{"formula": "the reaction SiH(CH3)3* → Si(CH3)3* + H* on Ru(0001) precovered with 11.8 Si per nm²", "case": "1.02 nm² cell", "xc": "harmonic transition-state theory on RPBE//rev-vdW-DF2", "remark": "the surface itself rearranges; counts from the reactant's rearranged layer; may be too fast, as any rise to the separated fragments isn't counted", "log10 of the reactive sticking coefficient at 300 °C": -8.8}
{"formula": "reaction Ir(MeCp)(chd)* → Ir(cyclo[C(CH2)CHCHCHCH])(chd)* + H* on Ir(111) precovered with 5.0 O per nm²", "case": "1.61 nm² cell, chd: 1,3-cyclohexadiene", "xc": "harmonic transition-state theory on rev-vdW-DF2", "remark": "this method missed its lab check on clean surfaces' barriers; any barrier to entering the layer is left out; may be too fast, as any rise to the separated fragments isn't counted", "decadic logarithm of the reactive sticking coefficient at 300 °C in the absence of blocking by the layer": -0.1}
{"formula": "(CH₃)₃CNH₂* dissociation to CH₃C(CH₂)(CH₃)NH₂* + H* on NH/Rh(111) with 7.9 NH species/nm²", "case": "1.01 nm² cell", "xc": "harmonic transition-state theory on RPBE//rev-vdW-DF2", "remark": "the layer rearranges into a higher form than its reference, and a lower one may exist; may be too fast, as any rise to the separated fragments isn't counted", "decadic logarithm of the reactive sticking coefficient at 300 °C in the absence of blocking by the layer": -31.1}
{"formula": "the reaction Al(iPr-amd)I2* → AlI2* + iPr-amd* on Al/Co-terminated CoAl(110)", "case": "iPr-amd: N,N'-diisopropylacetamidinate", "xc": "harmonic transition-state theory on optB88-vdW//rev-vdW-DF2", "remark": "the same calculation in rev-vdW-DF2 missed its lab check on barriers; only an estimate, as no saddle converged; further bonds break past the saddle", "log10 of the reactive sticking coefficient at 300 °C": -8.4}
{"formula": "N₂H₄* dissociation to NH₂NH* + H* on CH₂CHCH₂/Mo(110) with 2.7 CH₂CHCH₂ species/nm²", "case": "1.12 nm² cell", "xc": "harmonic transition-state theory on optB88-vdW//rev-vdW-DF2", "remark": "the same calculation in rev-vdW-DF2 missed its lab check on clean surfaces' barriers; any barrier to entering the layer is left out", "decadic logarithm of the reactive sticking coefficient at 300 °C in the absence of blocking by the layer": 0.0}
{"formula": "reaction Ni(acac)2* → Ni(CH3C(O)CC(CH3)O)(acac)* + H* on Al/Ni-terminated NiAl(110) precovered with 21.9 Ni per nm²", "case": "1.64 nm² cell, acac: acetylacetonate", "xc": "harmonic transition-state theory on optB88-vdW//rev-vdW-DF2", "remark": "the same calculation in rev-vdW-DF2 missed its lab check on clean surfaces' barriers; the surface itself rearranges; the program warned about an electronic state; may be too fast, as any rise to the separated fragments isn't counted", "log10 of the reactive sticking coefficient at 300 °C": 0.0}
{"formula": "reaction Cu(dmap)2* → Cu(CH3N(CH3)CH2CH(CH2)O)(dmap)* + H* on Al-terminated θ-CuAl2(001) precovered with 15.9 Al per nm²", "case": "1.83 nm² cell, dmap: 1-dimethylamino-2-propoxide", "xc": "harmonic transition-state theory on RPBE//rev-vdW-DF2", "remark": "the surface itself rearranges; only an estimate, as no saddle converged; may be too fast, as any rise to the separated fragments isn't counted", "log10 of the reactive sticking coefficient at 300 °C": -5.1}
{"formula": "MoO₂Cl₂* dissociation to MoOCl₂* + O* over Si-precovered, Si-terminated tetragonal MoSi₂(112) (16.9 adatoms/nm²)", "case": "1.24 nm² cell", "xc": "harmonic transition-state theory on optB88-vdW//rev-vdW-DF2", "remark": "the same calculation in rev-vdW-DF2 missed its lab check on clean surfaces' barriers; the layer has a lower arrangement that the search missed; the saddle has no imaginary mode on a rigid slab; the surface itself rearranges; counts from the reactant's rearranged layer; the top may be too high, as its layer is in a higher form than the reactant's; the saddle is mainly another motion than the bond's breaking; may be too fast, as any rise to the separated fragments isn't counted; further bonds break past the saddle", "log10 of the reactive sticking coefficient at 300 °C": 0.0}
{"formula": "elementary step AlH₂(CH₂CHCH₂)* → AlH₂* + CH₂CHCH₂* on IrAl(110) with mixed Al/Ir termination", "xc": "harmonic transition-state theory on r2SCAN+rVV10//rev-vdW-DF2", "remark": "the same calculation in rev-vdW-DF2 missed its lab check on barriers; the barrier may be far too high, as the path may not begin at the reactant's lowest pose; an earlier saddle may be higher", "log10 of the reactive sticking coefficient at 300 °C": 0.0}
{"formula": "SiH₄* dissociation to SiH₃* + H* over Ti-precovered (17.6 nm⁻²), Si-terminated C54-TiSi₂(111)", "case": "1.36 nm² cell", "xc": "harmonic transition-state theory on optB88-vdW//rev-vdW-DF2", "remark": "the same calculation in rev-vdW-DF2 missed its lab check on clean surfaces' barriers; the program warned about an electronic state; the saddle is mainly another motion than the bond's breaking", "log10 of the reactive sticking coefficient at 300 °C": 0.0}